Calculated properties

hcp Ag (P63/mmc)
functional: PBEsol
remark: without LO-TO splitting
top optical phonon: 178 cm⁻¹

TiPd2In (Fm-3m)
functional: r²SCAN
remark: without LO-TO splitting
top optical phonon: 186 cm⁻¹

Li3BiSe3S (Cm)
functional: BEEF-vdW
mean electron mass: 0.60 electron masses

MgCdHgTe3 (P-4m2)
functional: PBEsol
mean electron mass: 0.06 electron masses

BaSrCuO2Se (I4/mmm)
functional: HSE06
energy of formation: -1.8 eV per atom

CdHg4Zn3S8 (P3m1)
functional: HSE06
computed band gap: 1.1 eV

Sc2GeSe4 (Fd-3m)
functional: r²SCAN
lattice constant a: 11.30 Å
density: 4.399 g/cm³
mean distance to the nearest neighbour: 2.666 Å

TiV2Mo (Fm-3m)
functional: LDA
volume: 14 Å³ per atom

RhPdZn2 (P4/mmm)
functional: r²SCAN
computed band gap: 0.0 eV

RuPtAgAl (F-43m)
functional: WC
density of states within about 0.2 eV of the Fermi level: 0.958 states/eV per atom
mean Fermi velocity: 3.223 10⁵ m/s

MgCdHg4Te6 (P3m1), +1% biaxial strain in the (0001) plane
functional: PET-OMat-S (machine-learned potential)
remark: without LO-TO splitting
top optical phonon: 243 cm⁻¹

BaLaAgS3 (Cmcm), -1.5% strain applied along the [001] axis
functional: HSE06
computed smallest direct gap: 2.945 eV
energy relative to the unstrained cell: 1.381 meV/atom
uniaxial stress, positive in tension: -1.131 GPa

Mg2HfTiO6 (R3)
functional: HISS
remark: doubtful
mean electron mass: 2.48 electron masses

Zr2MoRh (P4/mmm)
functional: PBEsol
resistivity at 300 K: 27 μΩ cm

FeCd2Ag (P4/mmm)
functional: HSE06
remark: doubtful
energy of formation: 0.1 eV per atom

Ba2MgBi2 (Cmc2_1)
functional: HSE06
computed band gap: 0.9 eV

HfAl2 (P6/mmm)
functional: PBEsol+SOC
density of states within about 0.2 eV of the Fermi level: 0.451 states/eV per atom

Zr3PdPt2Zn3In3 (Imm2), 5 GPa
functional: PBEsol
volume: 17 Å³ per atom

Li3CuCl4 (I-42m)
functional: r²SCAN
static permittivity: 5

LiBiOSe (P4/nmm)
functional: rVV10
computed band gap: 1.1 eV

PtIrCu2 (Fm-3m)
functional: MACE-MPA-0 (machine-learned potential)
lowest optical phonon at the zone centre (negative if imaginary): 112.2 cm⁻¹

Cs2Rb2IBr3 (Cm)
functional: r²SCAN
mean distance from Br to its 6 nearest neighbours: 3.594 Å
mean distance from I to its 6 nearest neighbours: 3.717 Å

Ti6AgSb2 (P-62m)
functional: r²SCAN
energy of formation: -0.3 eV per atom

Hg2ZnSeTe2 (Imm2)
functional: SOGGA11
hole mass (harmonic mean over directions): 0.124 m_e